{"formula": "Au3Bi4Dy3", "sg": "I-43d", "xc": "HSE06", "remark": "4f levels left out", "theoretical least direct gap [eV]": 0.87}
{"formula": "AgCaP", "sg": "P-62m", "xc": "HSE06", "theoretical least direct gap [eV]": 0.16, "theoretical band gap with spin-orbit coupling [eV]": 0.15}
{"formula": "Bi6MoO12", "sg": "R-3", "xc": "HSE06", "theoretical least direct gap [eV]": 2.96, "theoretical band gap with spin-orbit coupling [eV]": 2.43}
{"formula": "CdMg2S3", "sg": "Cmc21", "xc": "HSE06", "theoretical least direct gap [eV]": 3.69, "theoretical band gap with spin-orbit coupling [eV]": 3.67, "density [g/cm³]": 3.02, "energy above competing phases [meV/atom]": 8}
{"formula": "LiO4Rb2V", "sg": "Cmc21", "xc": "HSE06", "theoretical least direct gap [eV]": 5.68}
{"formula": "Ir2S7", "sg": "Pmmn", "xc": "HSE06", "theoretical least direct gap [eV]": 1.99}
{"formula": "CsAsTeO6", "sg": "Imma", "xc": "HSE06", "theoretical least direct gap [eV]": 2.37, "theoretical band gap with spin-orbit coupling [eV]": 1.97, "density [g/cm³]": 6.01, "energy above competing phases [meV/atom]": 62}
{"formula": "CaGa3LaO7", "sg": "Cmm2", "xc": "HSE06", "theoretical least direct gap [eV]": 5.02}
{"formula": "Pb2STe", "sg": "R-3m", "xc": "HSE06", "theoretical least direct gap [eV]": 1.05, "theoretical band gap with spin-orbit coupling [eV]": 0.31}
{"formula": "Ba4Hf3S10", "sg": "I4/mmm", "xc": "HSE06", "theoretical least direct gap [eV]": 1.80}
{"formula": "Zn2WO4", "sg": "C2/c", "xc": "r2SCAN+U+rVV10", "theoretical least direct gap [eV]": 1.43}
{"formula": "Li6V2O7", "sg": "C2/c", "xc": "HSE06", "theoretical least direct gap [eV]": 2.57}